{"compound": "L21 Co2CrSi", "system": "point defect As_Si, substituted fraction x = 1/8", "method": "r²SCAN", "density of electronic states g(E) within roughly 0.4 eV on either side of the Fermi level [states/eV per atom]": 0.401, "total spin magnetic moment of the cell [μB]": 33, "largest atomic spin magnetic moment [μB]": 2.148}
{"compound": "LiCo6P4", "space_group": "P-6m2, #187", "system": "point defect Te_P (9-fold site), doped with 12.5% tellurium", "method": "WC", "density of electronic states g(E) within roughly 0.4 eV on either side of the Fermi level [states/eV per atom]": 0.639}
{"compound": "Cr3Si", "space_group": "Pm-3n", "system": "neutral Si vacancy, 32-atom cell", "method": "LAK", "density of electronic states g(E) within roughly 0.4 eV on either side of the Fermi level [states/eV per atom]": 0.636}
{"compound": "GaSb", "space_group": "Pa-3, #205", "method": "DFT-LDA", "density of electronic states g(E) within roughly 0.4 eV on either side of the Fermi level [states/eV per atom]": 0.202}